| Compound | Symmetry | System | Functional | Remark | Result | lab value |
|---|---|---|---|---|---|---|
| Pr2CuScO6 | P21/c | - | r2SCAN | - | cell volume per atom 12 A^3/atom | - |
| TbOH | F-43m | - | PBE | - | formation enthalpy -2.3 eV/atom | - |
| dichromium carbide | Pnnm | - | PBE | - | modulus of rigidity (G) 151 GPa; Young's modulus 383 GPa | - |
| TcCrFeMnO6 | R3 | - | r2SCAN+U | - | formation enthalpy -1.9 eV/atom | - |
| NdPrN2 | R-3m | - | HSE06 | 4f levels left out | calculated smallest direct band-gap energy Eg,dir 0.58 eV | - |
| Mg2ZnP2 | P3m1 | - | LAK | - | formation enthalpy -0.6 eV/atom | - |
| BiTi5Sb4 | P-3m1 | - | r2SCAN | - | formation enthalpy -0.5 eV/atom | - |
| RaBaSiS4 | Pnma | - | PBE0 | - | Eg (PBE0) 4.99 eV | - |
| omega-hafnium metal | - | - | r2SCAN | - | magnetization M 0.0 Bohr magnetons per atom | - |
| Hg2Rb | Imma | - | r2SCAN | - | cell volume per atom 35 A^3/atom | - |
| UMoB4 | Cmmm | - | r2SCAN | - | calculated band gap 0.0 eV | - |
| chromium ferrite | Cmc21 | - | r2SCAN+U | - | magnetization M 0.3 Bohr magnetons per atom | Fe2CrO4 (spinel, Fd-3m): saturation moment per atom 0.343 μB |
| Al2Ho | Fd-3m | - | r2SCAN | - | formation enthalpy -0.6 eV/atom | - |
| Mg3Hf2Ta2S8 | Cm | - | r2SCAN | - | K0 107 GPa | - |
| LiNbBr6 | R-3 | - | r2SCAN+D4 | - | calculated band gap 1.5 eV | - |
| IrCuS3 | P3m1 | - | r2SCAN | - | mass per unit volume 6.90 g/cm3; ΔE vs. competing phases 61 meV atom⁻¹; cohesive energy of the solid 4.38 eV/atom | - |
| PbSnSeS | Pmn21 | - | HSE06 | - | calculated band gap 1.2 eV | - |
| OsTiSrKO6 | Fddd | - | HSE06 | - | magnetization M 0.0 Bohr magnetons per atom | - |
| CuCs2AsSe4 | Fddd | - | HSE06 | - | calculated smallest direct band-gap energy Eg,dir 1.37 eV | - |
| CoF2 | P42/mnm | double counting: following, kelvin: 1200 | PBEsol+DMFT at 1200 K | - | magnetic-ion share of the DMFT DOS at the gap edge where that share is smaller (0 if gapless or if a wide band sets the gap) 95 % | - |
| La5Pt2In4 | Pbam | - | r2SCAN | - | largest atomic magnetic moment 0.11 Bohr magnetons; magnetisation μ0M 0.01 T; absolute DOS spin polarization at EF 6 %; ferromagnetic stabilization energy relative to the lowest competing magnetic order 4 meV per magnetic atom | - |
| SnCdNa2Te4 | I-42m | - | r2SCAN | - | formation enthalpy -0.7 eV/atom | - |
| Ba3SbI3 | I4132 | - | r2SCAN+rVV10 | - | formation enthalpy -1.8 eV/atom | - |
| VMnCs2F6 | Pmma | - | r2SCAN+U | - | calculated band gap 2.7 eV | - |
| RhIrO4 | Cmmm | - | r2SCAN | - | cell volume per atom 10 A^3/atom | - |
| LuAgRb2I6 | Fm-3m | - | HSE06 | - | cell volume per atom 43 A^3/atom | - |
| Zr7Y3Si8 | P1 | species: O2 | r2SCAN | - | energy released on O2 uptake 12.00 eV per molecule; gravimetric O2 uptake in the first step 2.1 % | - |
| U4K3O12 | P4mm | - | r2SCAN | - | mass per unit volume 6.73 g/cm3; ΔE vs. competing phases 19 meV atom⁻¹; cohesive energy of the solid 6.28 eV/atom | - |
| BiBa2TlTe4 | Cmmm | - | r2SCAN | - | formation enthalpy -1.2 eV/atom | - |
| Cu2SrSiS4 | I-42m | - | r2SCAN+rVV10 | - | cell volume per atom 19 A^3/atom | - |
| BaRh6B4 | P6/mmm | no spin | r2SCAN | - | modulus of rigidity (G) 89 GPa; Young's modulus 232 GPa | - |
| FeBr2F | P42/mmc | - | r2SCAN+rVV10 | - | cell volume per atom 22 A^3/atom | - |